Compound & Symmetry & System & Functional & Remark & Result \\
\hline
ordered Ta$_{0.6}$Nb$_{0.4}$W & No. 10 & neutral antisite tungsten on the tantalum sublattice (W$_{Ta}$) (next to 1 Nb, 3 Ta and 4 W), 40-atom cell, chemical potentials of the pure elements & DFT (r2SCAN) & - & defect formation energy -0.2 eV \\
U$_2$AsN$_2$ & No. 164 & (11$\bar{2}$0) face, film 3.8 angstroms in thickness & DFT (PBEsol) & - & density of states within about 0.2 eV of the Fermi level 2.300 states/eV per atom; spin polarisation near the Fermi level 96.75 %; largest spin moment on one atom 1.109 μB \\
SnHf$_2$S$_2$Se$_4$ & No. 156 & phosphorus incorporated on the selenium sublattice (P$_{Se}$) (site 2 of 4), substitution level 1/16 & r²SCAN+D3(BJ)-ATM & doubtful: the moment doesn't fit the electron count, so bands are partly filled on this k-mesh & net spin moment of the cell 0.556 μB; largest spin moment on one atom 0.125 μB \\
half-Heusler PtTiGe & No. 216 & tantalum incorporated on the titanium sublattice (Ta$_{Ti}$), substitution level 1/8 & DFT-LDA & - & substitution energy 1.8 eV \\
TaSiC$_2$ & No. 8 & gallium incorporated on the silicon sublattice (Ga$_{Si}$) (site 1 of 2), substitution level 1/12 & optB88-vdW & - & density of states within about 0.4 eV of the Fermi level 0.305 states/eV per atom \\
Na$_2$CsF$_3$ & No. 71 & - & DFT (PBEsol) & - & bulk modulus 35 GPa \\
ZrMoO4 & Cmmm & (100) surface, 13.4 Å film & DFT (r2SCAN) & - & surface energy 1.1 J/m² \\
AlIn$_2$P$_3$ & No. 5 & ruthenium incorporated on the indium sublattice (Ru$_{In}$) (site 2 of 3), substitution level 1/16 & r²SCAN0 & - & net spin moment of the cell 1 μB; largest spin moment on one atom 0.567 μB \\
MoTiSi & No. 62 & (001) face, film 16.1 angstroms in thickness & DFT (r2SCAN) & - & density of states within about 0.2 eV of the Fermi level 0.590 states/eV per atom \\
Al$_2$GaHf & No. 139 & zinc incorporated on the aluminum sublattice (Zn$_{Al}$), substitution level 1/18 & HSE12s & - & density of states within about 0.4 eV of the Fermi level 0.271 states/eV per atom \\
GaNiRuV & No. 119 & (100) face, film 3.8 angstroms in thickness & DFT (PBEsol) & - & surface energy 2.4 J/m² \\
CoFeTaTi & No. 216 & (110) face, film 8.4 angstroms in thickness & DFT-LDA & doubtful & work function 4.5 eV \\
palladium(II) selenide (PdSe) & No. 131 & (101) face, film 6.3 angstroms in thickness & hybrid DFT (HSE06) & - & theoretical smallest direct gap 1.002 eV \\
CZTS (Cu$_2$ZnSnS$_4$) & No. 121 & lead incorporated on the copper sublattice (Pb$_{Cu}$), substitution level 1/10 & r²SCAN+rVV10 & - & substitution energy 1.8 eV \\
chromium nitride (CrN) & No. 87 & iron incorporated on the chromium sublattice (Fe$_{Cr}$), substitution level 1/12 & SG4 & - & density of states within about 0.4 eV of the Fermi level 0.701 states/eV per atom \\
α-nickel molybdate & - & antimony incorporated on the nickel sublattice (Sb$_{Ni}$) (site 2 of 2), substitution level 1/4 & PBEsol+DMFT & - & largest lasting moment of a d shell in the paramagnet 1.871 μB; largest instantaneous moment of a d shell 1.916 μB \\